Calculated properties

According to revTPSS, Hf4CN3 [Cmmm] (remark: doubtful: it includes the strain energy of another functional's geometry) has a formation energy per atom of -1.73 eV/atom.
At the MACE-MPA-0 (machine-learned potential) level, cubic Sc3BSn [#221] (cell parameters taken from Sc3BPb) shows a GH of 55.89 GPa, a Hill-averaged Young's modulus of 126.6 GPa, a c11 of 141.6 GPa, a c12 of 15.24 GPa, a c44 of 51.51 GPa and a ν_VRH of 0.132.
At the HSE06@PBE level, a 2D sheet of CaH2O2 shows a CBM depth below vacuum of 0.99 eV.
At the SCAN level, Ti2TaPd3Si3 [Amm2] (+3% shear strain between [010] and [100]) shows a density of states N(E) averaged over approximately EF ± 0.2 eV of 0.450 states/eV per atom.
At the MACE-MPA-0 (machine-learned potential) level, tetragonal NbTaN2 [#123] shows a frequency of the lowest Γ-point optical mode (negative values denote imaginary frequencies) of -208.9 cm^-1.
At the DFT-PBE level, rhombohedral WTiLi2O6 [#146] (+1.2% strain applied along the [0001] axis) shows an E(ε) − E(0) of 0.858 meV atom⁻¹ and a uniaxial stress (+ tensile, − compressive) of 2.290 GPa.
At the PET-OMat-S (machine-learned potential) level, cubic AlZr2Mn [#225] shows a formation energy per atom of -0.20 eV/atom.
At the revPBE level, ScGaO3 [Pm-3m] (remark: without LO-TO splitting) shows a maximum zone-center phonon frequency (no LO-TO splitting) of 586 cm^-1.
According to DFT-PBE, monoclinic ZnCdPb6Se8 [#10] (+3% (001) biaxial strain) has an E(ε) − E(0) of 5.696 meV atom⁻¹ and an avg. in-plane stress (+ = tension) of 1.052 GPa.
According to PBE+U, orthorhombic FeNd2EuGe2 [#62] has an a of 12.10 angstrom, a lattice constant b of 4.297 angstrom and a lattice constant c of 11.97 angstrom.
At the DFT-PBE level, delta-tungsten mononitride [#187] shows a density of states N(E) averaged over approximately EF ± 0.2 eV of 0.521 states/eV per atom and an average band velocity magnitude at EF of 6.963 10⁵ m/s.
At the DFT-PBE level, SnGeSi2O8 [Pm] (at 2.5 GPa) shows a V/N of 9.4 Å^3/atom.